Simulation summary

Within r²SCAN, BaSi4O9 (P-6c2) is found to have an a-axis length of 6.512 angstrom and a cell length c of 9.383 angstrom.
Co substituting for Cu (site 6 of 6) in Ti3Cu6Al (Amm2) (16.7% Co) was studied in PBEsol, where its a-axis length equals 4.305 angstrom, its unit-cell parameter b equals 4.256 angstrom, its cell length c equals 14.04 angstrom, its average distance from the impurity site to the 14 nearest atoms equals 2.748 angstrom and its lattice volume change on a per-atom basis equals -2.109 %.
Within r²SCAN, Si(In) (4-fold site) in InTe-I (dopant: Si, 6.25%) is found to have an a-axis length of 8.610 angstrom, a cell length c of 7.133 angstrom, an average distance from the impurity site to the 4 nearest atoms of 2.578 angstrom and a lattice volume change on a per-atom basis of -0.877 %.
Pd(Al) in chalcopyrite CuAlTe2 (1-in-8 replacement) was studied in r²SCAN, where its a-axis length equals 6.048 angstrom, its cell length c equals 11.91 angstrom, its average distance from the impurity site to the 4 nearest atoms equals 2.619 angstrom and its lattice volume change on a per-atom basis equals -0.613 %.
ZrTa2Ir2Ga2 (R-3m) was studied in r²SCAN, where its a-axis length equals 4.322 angstrom and its cell length c equals 23.59 angstrom.
Within r²SCAN, Cl(S) (site 2 of 3) in monoclinic Hg2Zn2S3Se (#6) (1-in-12 replacement) is found to have an a-axis length of 7.043 angstrom, a unit-cell parameter b of 4.081 angstrom, a cell length c of 7.108 angstrom, an average distance from the impurity site to the 4 nearest atoms of 2.808 angstrom and a lattice volume change on a per-atom basis of 2.941 %.
Within r²SCAN, Sn substituting for In in Ti2InN (R-3m) (1 in 7) is found to have an a-axis length of 3.072 angstrom, a cell length c of 21.07 angstrom, an average distance from the impurity site to the 12 nearest atoms of 3.030 angstrom and a lattice volume change on a per-atom basis of -0.002 %.
Within r²SCAN, Zr(Sr) in tetragonal Sr2CaInN (strontium calcium indium nitride) (#123) (1-in-16 replacement) is found to have an a-axis length of 5.296 angstrom, a cell length c of 4.837 angstrom, an average distance from the impurity site to the 2 nearest atoms of 2.128 angstrom and a lattice volume change on a per-atom basis of -2.004 %.
Within r²SCAN, Cu3SbTe4 (Fmm2) is found to have an a-axis length of 8.590 angstrom, a unit-cell parameter b of 8.599 angstrom, a cell length c of 12.09 angstrom, a calculated density of 6.121 g cm⁻³, a mean nearest-neighbor separation of 2.596 angstrom and an average nearest-neighbor distance around Te (CN = 4) of 2.633 angstrom.
triclinic BeSn2ZnTe4 (beryllium tin zinc telluride) (#2) was studied in PBEsol, where its a-axis length equals 4.093 angstrom, its unit-cell parameter b equals 7.322 angstrom, its cell length c equals 7.175 angstrom, its calculated density equals 6.717 g cm⁻³, its mean nearest-neighbor separation equals 2.819 angstrom and its average nearest-neighbor distance around Be (CN = 6) equals 2.726 angstrom.
Within r²SCAN, PtAuSn4 (P4/mmm) is found to have an a-axis length of 4.662 angstrom, a cell length c of 6.638 angstrom, a calculated density of 9.980 g cm⁻³, a mean nearest-neighbor separation of 2.841 angstrom and a shortest nearest-neighbor distance of 2.831 angstrom.
Within r²SCAN, P(Ge) in hexagonal Sc2GeTe (#194) (1-in-8 replacement) is found to have an a-axis length of 4.011 angstrom, a cell length c of 13.37 angstrom, an average distance from the impurity site to the 6 nearest atoms of 2.707 angstrom and a lattice volume change on a per-atom basis of -0.853 %.
Within r²SCAN, C(N) (site 8 of 8) in trigonal W3Mo3Cr2N8 (tungsten molybdenum chromium nitride) (#156) (dopant: C, 4.17%) is found to have an a-axis length of 2.820 angstrom, a cell length c of 22.30 angstrom, an average distance from the impurity site to the 6 nearest atoms of 2.079 angstrom and a lattice volume change on a per-atom basis of 0.103 %.
Within PBEsol, hexagonal Fe6Al2B (iron aluminum boride) (#189) is found to have an a-axis length of 6.360 angstrom and a cell length c of 2.806 angstrom.
Within r²SCAN, Cd(Mg) in orthorhombic MgZr2N3 (magnesium zirconium nitride) (#62) (1-in-8 replacement) is found to have an a-axis length of 6.421 angstrom, a unit-cell parameter b of 4.542 angstrom, a cell length c of 9.611 angstrom, an average distance from the impurity site to the 6 nearest atoms of 2.374 angstrom and a lattice volume change on a per-atom basis of 0.929 %.
Sn(Sc) (site 2 of 4) in orthorhombic Sc2InAlN4 (scandium indium aluminum nitride) (#25) (dopant: Sn, 12.5%) was studied in r²SCAN, where its a-axis length equals 3.139 angstrom, its unit-cell parameter b equals 4.476 angstrom, its cell length c equals 12.66 angstrom, its average distance from the impurity site to the 6 nearest atoms equals 2.202 angstrom and its lattice volume change on a per-atom basis equals 0.601 %.
Within PBEsol, Sc(Ti) in cubic TiMnCoPt intermetallic (#216) (1-in-8 replacement) is found to have an a-axis length of 6.028 angstrom, an average distance from the impurity site to the 8 nearest atoms of 2.665 angstrom and a lattice volume change on a per-atom basis of 0.929 %.
Sn(Ge) in rutile GeO2 (#136) (1-in-16 replacement) was studied in r²SCAN, where its a-axis length equals 4.434 angstrom, its cell length c equals 2.892 angstrom, its average distance from the impurity site to the 6 nearest atoms equals 2.012 angstrom and its lattice volume change on a per-atom basis equals 1.829 %.
monoclinic Nb4AsP3 (#6) was studied in r²SCAN, where its a-axis length equals 6.727 angstrom, its unit-cell parameter b equals 3.370 angstrom and its cell length c equals 12.04 angstrom.
tetragonal Mg3Zn2Sn intermetallic (#123) was studied in r²SCAN, where its a-axis length equals 3.282 angstrom, its cell length c equals 10.85 angstrom, its calculated density equals 4.579 g cm⁻³, its mean nearest-neighbor separation equals 2.882 angstrom and its shortest nearest-neighbor distance equals 2.798 angstrom.
Within r²SCAN, Cd(V) in wakefieldite (YVO4) (1-in-6 replacement) is found to have an a-axis length of 7.190 angstrom, a cell length c of 6.361 angstrom, an average distance from the impurity site to the 4 nearest atoms of 2.015 angstrom and a lattice volume change on a per-atom basis of 2.990 %.
monoclinic Sc3Cu2Al7 intermetallic (#12) was studied in r²SCAN, where its a-axis length equals 9.197 angstrom, its unit-cell parameter b equals 5.307 angstrom and its cell length c equals 8.790 angstrom.
Within r²SCAN, Ti2CoNi2Si4 (P-3m1) is found to have an a-axis length of 3.868 angstrom and a cell length c of 9.576 angstrom.
Pt(Ir) in trigonal Ir2Rh7 intermetallic (#162) (1-in-6 replacement) was studied in r²SCAN, where its a-axis length equals 4.670 angstrom, its cell length c equals 6.605 angstrom, its average distance from the impurity site to the 12 nearest atoms equals 2.717 angstrom and its lattice volume change on a per-atom basis equals 0.312 %.